DFT results

When W on Hf's site in HfO2 (Pca21) (charge 0, spin 1, about C1 symmetry, nucleus: Hf with 7 O at 2.03 to 2.27 Å, 3.39 Å from the atom with the most spin) is calculated with hybrid DFT (HSE06) (remark: the electron may be partly the host's own), the atomic spin population (Voronoi partitioning) is 0.005 electrons and the d-orbital spin population in the atom's PAW sphere is 0.004 electrons.